Calculated properties

PBEsol run on hydroxylated monoclinic HfO2(-111), with 2.3 terminal OH and 2.3 bridging OH per nm², band of the bend of OH bonded to Al and Hf (the higher in wavenumber of 2 such; one mode per cell) at the reacting site after the step O-H* + AlMe3 → O-AlMe2* + CH4, 1.3 nm² cell (remark: not checked against measurements; the product may have lower forms) finished: out-of-plane IR intensity per cell = 78 km/mol
PBEsol run on 2×1 reconstruction of clean Si₀.₂₅Ge₀.₇₅(001), band of the antisymmetric C-H stretch of CH3 bonded to Si (2 modes per cell) at the reacting site after the step SiH3CH3(g) → SiH2CH3* + H* (at the two atoms of one dimer (bare Si and bare Si)), 2.5 nm² per periodic cell (remark: the product may have lower forms) finished: ⟨d⟩ of the stretching bonds = 1.103 Å
DD-r2SCAN run on wurtzite AlN (P63mc), Li on Al's site next to Zn on Al's site, in its lowest form at each charge (remark: the spin is unsure; not checked against measurements) finished: lowest eigenvalue of the elastic dipole tensor in charge state 0 (positive for lattice expansion) = 8.3 eV, second-largest principal component of the elastic dipole tensor for charge state 0 (positive if the defect expands the lattice) = 12.8 eV, maximum eigenvalue of the elastic dipole tensor Pij for q = 0 (positive = expansive) = 13.5 eV
PBE0-D3(BJ)/SMD//B3LYP-D4 with 12 explicit outer waters run on ligand exchange between [TiO(C₆H₄O₂)(OH)₂]²⁻ and C₆H₆O₂ in water (yielding [Ti(C₆H₄O₂)₂(OH)₂]²⁻ + H₂O), ligand, in any protonation state: catecholate (remark: not checked against measurements, and ωB97M-V/SMD's mean absolute error on binding constants is 2.5 log units) finished: logarithm of the equilibrium constant (log_10 K) at 25 °C = 10.6
PBEsol on HSE06 geometries run on cubic Y₂O₃, Hf incorporated on the Y sublattice adjacent to Ca incorporated on the Y sublattice (Hf_Y–Ca_Y), charge +1, spin 1/2, on the Y site with 6 O at a mean 2.28 Å and the Y site with 6 O at a mean 2.28 Å, about C1 symmetry, nucleus: O with 4 Y at 2.25 to 2.33 Å, 2.85 Å from the atom with the most spin finished: isotropic ¹⁷O hyperfine constant A_iso = -4.26 MHz, anisotropic ¹⁷O hyperfine coupling constant b (A∥ = a + 2b) = -13.9 MHz, Voronoi spin population of the atom = 0.092 electrons
r2SCAN run on ZrSi₂ (zirconium silicide) (Cmcm), isolated [001] wire in vacuum, 1.56 nm in diameter,, 42 atoms per unit cell, composition Zr₁₄Si₂₈, T = 300 K, transport along the wire axis, projected onto atomic spheres (remark: partly reconstructed from the ideal cut) finished: ballistic conductance projected onto the under-coordinated atoms, normalised to the total = 68.0 %
r2SCAN ΔSCF run on tetragonal SrTiO₃ (I4/mcm), H interstitial adjacent to Al incorporated on the Ti sublattice (Hᵢ–Al_Ti), charge 0, atom: Sr with 1 H at 2.40 Å and 12 O at 2.57 to 3.00 Å, 2.4 Å from the defect (remark: such values missed their lab check, which had only other elements) finished: Sr 3d core-level binding energy shift from the defect-free crystal = -0.06 eV, initial-state contribution to the Sr 3d core-level shift relative to the perfect crystal = -0.02 eV, ΔEB(Sr 3d) due to final-state effects (vs. the pristine host) = -0.04 eV
G0W0@ωB97X-D3(BJ)//ωB97X-D3(BJ) run on gaseous TiCl(NH2)2, name: diamidochlorotitanium (remark: not checked against measurements) finished: ionization energy of occupied level 1, counted from the highest, degenerate levels grouped = 7.7 eV, ionization energy of occupied level 2, counted from the highest, degenerate levels grouped = 10.1 eV, ionization energy of occupied level 3, counted from the highest, degenerate levels grouped = 10.2 eV, ionization energy of occupied level 4, counted from the highest, degenerate levels grouped = 11.4 eV, ionization energy of occupied level 5, counted from the highest, degenerate levels grouped = 12.2 eV, ionization energy of occupied level 6, counted from the highest, degenerate levels grouped = 13.2 eV
r2SCAN+rVV10 run on Zr at the Cu(111)/h-BN interface (coherent, 2 BN layers), minimum-energy site, areal solute density 1/0.66 nm⁻², commensurate 1:1 surface cells, θ = 0°, ε(BN) = 0.7%, 0.7% (remark: an idealized interface, with no sites tried inside the BN) finished: closest Zr-N separation at the solute atom = 2.49 Å, closest Zr-Cu separation at the solute atom = 2.64 Å, closest Zr-B separation at the solute atom = 3.04 Å, Q_Bader(Zr solute) = 1.52 e, local magnetic moment of the Zr solute from Hirshfeld analysis = 0.00 μ_B, Voronoi volume VV of solute Zr = 15.3 Å^3
CCSD(T)//ωB97X-D3(BJ) run on gas-phase ion-pair formation e⁻ + GeMe2(CF3) → GeMe(CF3)⁻ + CH3⁺ + e⁻ (remark: not checked against measurements) finished: minimum energy thermochemically required for the reaction at 0 K = 10.44 eV
r2SCAN run on a-In–Ga–Zn–O with cation ratio In:Ga:Zn = 3:1:2, O atom (neighbours Zn at 1.98 Å (which has 4 O), Ga at 2.01 Å (5 O), In at 2.14 Å (5 O), In at 2.37 Å (4 O); 2.31 Å from the defect) at an O vacancy with one H 4.0 Å away (charge -1; as H on metal; the missing O was bonded to 2 In and 2 Zn; the metals nearest to the vacant site are In at 1.3 Å, In at 1.7 Å, In at 2.8 Å, Zn at 3.8 Å and Ga at 3.8 Å) (remark: such values missed their lab check; a learned potential made the glass; metals trap two of the electrons, and in HSE06 such forms are almost never as stable as charge +1) finished: ¹⁷O quadrupole coupling constant (C_Q) = -2.13 MHz, asymmetry parameter of the nuclear quadrupole interaction = 0.42
LAK on r2SCAN geometries run on amorphous In-Ga mixed oxide with a molar In-to-Ga ratio of 2:1, In atom (bonded to 6 O at 2.13 to 2.24 Å), quenched structure 5, no defects (remark: such values missed their lab check, which had only other elements; a learned potential made the glass) finished: ¹¹⁵In quadrupolar coupling constant C_Q = -150 MHz
rev-vdW-DF2 run on c-CCHCHCHCHCH/Ir(100) finished: nearest surface Ir distance from adsorbate C = 1.96 Å, longest carbon-carbon bond length in the adsorbate = 1.49 Å
r2SCAN+rVV10//rev-vdW-DF2 run on adlayer of dmap on Al-terminated NiAl(100), 1.49 nm² cell, dmap: 1-dimethylamino-2-propoxide (remark: not checked against measurements) finished: mean energy of formation per adspecies at a surface density of 4.7 nm⁻², relative to CH₄, H₂O, NH₃ and H₂ gases = 3.38 eV
HSE06 on r2SCAN geometries run on amorphous In-Zn mixed oxide with a molar In-to-Zn ratio of 1:5, O atom (bonded to 1 In and 3 Zn; 3.88 Å from the defect) (the lower in coupling of 2 such) at interstitial H (charge +1; as a hydroxyl; nearest metals Zn at 2.3 Å, Zn at 2.4 Å, Zn at 2.8 Å, Zn at 2.8 Å and Zn at 2.8 Å) (remark: such values missed their lab check; a learned potential made the glass) finished: ¹⁷O quadrupole coupling constant (C_Q) = -3.51 MHz
LAK on r2SCAN geometries run on a-In–Ga–Zn–O with cation ratio In:Ga:Zn = 2:1:2, O atom (neighbours Ga at 1.89 Å (which has 5 O), Zn at 2.07 Å (3 O), Zn at 2.07 Å (4 O), Zn at 2.12 Å (5 O), Zn at 2.32 Å (4 O); 3.16 Å from the defect) at an O vacancy (charge 0; the missing O was bonded to 1 Ga and 3 Zn; nearest metals Zn at 1.2 Å, Ga at 1.9 Å, Zn at 2.3 Å, Zn at 2.6 Å and Zn at 3.6 Å) (remark: such values missed their lab check; a learned potential made the glass) finished: ¹⁷O quadrupole coupling constant (C_Q) = -2.78 MHz, asymmetry parameter of the nuclear quadrupole interaction = 0.65
r2SCAN ΔSCF run on amorphous In-Ga mixed oxide with a molar In-to-Ga ratio of 1:1, In atom (with a share of the trapped electrons; neighbours O at 2.12, 2.20, 2.25, 2.40 and 2.59 Å; nearest metal In at 2.70 Å; 2.92 Å from the defect) at interstitial H (charge -1; as a hydroxyl; nearest metals Ga at 2.3 Å, Ga at 2.6 Å, In at 2.6 Å, In at 2.9 Å and Ga at 3.1 Å) (remark: not checked against measurements; a learned potential made the glass; metals trap two of the electrons, and in HSE06 such forms are almost never as stable as charge +1; includes a lasting rearrangement of the glass; without the cell's charged background, about 0.2 eV higher per unit of positive charge) finished: In 3d XPS binding energy shift vs. the mean over In atoms in the defect-free film = -0.04 eV
HSE06 run on 4H-SiC, Sc incorporated on the Si sublattice adjacent to Be incorporated on the Si sublattice (Sc_Si–Be_Si), 4H polytype, charge -2, spin 1/2, on the hexagonal site of Si and the quasi-cubic site of Si, about Cs symmetry, nucleus: Si with 4 C at 1.83 to 1.90 Å, 1.83 Å from the atom with the most spin, mean of 2 alike (remark: the isotropic part lacks core polarization) finished: isotropic HFCC of ²⁹Si = 31.0 MHz, axial spin-dipolar term b of the ²⁹Si A-tensor (A∥ = a_iso + 2b) = 0.48 MHz
r2SCAN on r2SCAN+rVV10 geometries run on hydrogenated amorphous silicon carbon nitride (SiCN:H) with 21 at.% H (model composition Si₄₆N₃₂C₂₆H₂₈), reaction Si-H + H2 → Si-H + H2 of one molecule with one Si-H bond, scission of one typical 1.49 Å bond, first shell of attacked Si: 1 H + 1 N + 2 C, of departing H: 1 Si (remark: the same calculation in r2SCAN+rVV10 missed its lab check on reaction energies; the glass is a bond-switching model; this glass's gap and easiest reactions may be those of defects; an exchange, so it measures only a rearrangement of the glass) finished: overall reaction energy from the separated molecule and glass to the reacted glass and gaseous by-product (negative if exothermic) = 0.00 eV
optB88-vdW on rev-vdW-DF2 geometries run on bare Ta(110), ordered monolayer of the phosphonic acid C12H11O3P (R-PO(OH)2 → RPO3H* + ½ H2, R = biphenyl-4-yl), 5.21 molecules per nm², 2 per cell (remark: not checked against measurements; a proton has passed between the heads, so the equation gives their average form) finished: energy of reaction per attached molecule starting from the unfunctionalised substrate and the gas (negative if downhill) = -3.50 eV
r2SCAN + dilute-defect thermodynamics run on Al₆Re intermetallic (Cmcm), Re-rich by 0.2 at.% (remark: this method missed its lab check on diffusion in compounds; a lower path may exist) finished: Q_eff (Re interstitial, ∥ c, 300 °C), formation plus migration = 2.73 eV
optB88-vdW//rev-vdW-DF2 run on the reaction Ru(dmbd)(CO)3* → Ru(CH3C(CH)C(CH2)CH3)(CO)3* + H* on Ru(10-15) precovered with 1.2 dmbd per nm², 1.69 nm² cell, dmbd: 2,3-dimethylbutadiene (remark: the same calculation in rev-vdW-DF2 missed its lab check on clean surfaces' barriers; the clean surface was searched harder than the layer; it binds differently on the clean surface) finished: ΔETS relative to the clean surface (gas-phase reference for both) = 0.69 eV
HSE06 run on corundum (Al₂O₃), Si incorporated on the Al sublattice adjacent to Ca incorporated on the Al sublattice (Si_Al–Ca_Al), charge +1, spin 1/2, about C1 symmetry, nucleus: O with 4 Al at 1.87 to 2.18 Å and 1 O at 2.12 Å, with the most spin finished: isotropic ¹⁷O hyperfine constant A_iso = -60.1 MHz, anisotropic ¹⁷O hyperfine coupling constant b (A∥ = a + 2b) = -81.8 MHz, ¹⁷O CQ = -8.48 MHz, nuclear quadrupole coupling asymmetry η = 0.40, Voronoi spin population of the atom = 0.497 electrons, s-orbital spin population in the atom's PAW sphere = 0.011 electrons
r2SCAN run on zinc-blende GaAs, H interstitial adjacent to an As vacancy (Hᵢ–V_As), spin magnetic moments of 0 and 1 μB in charge states +2 and +1, respectively, metastable in charge state +1 (remark: one charge is never the lowest (negative U); such barriers missed their lab check, and real ones can be far lower) finished: classical electron trapping barrier from configuration-coordinate potential energy curves, defect charge +2 before capture = 0.01 eV, Marcus barrier for electron capture in charge state +2 = 0.00 eV, height of the crossing point above the initial-state minimum in the configuration coordinate diagram, hole capture at q = +1 = 0.00 eV, hole capture barrier from Marcus theory (initial charge state +1) = 0.00 eV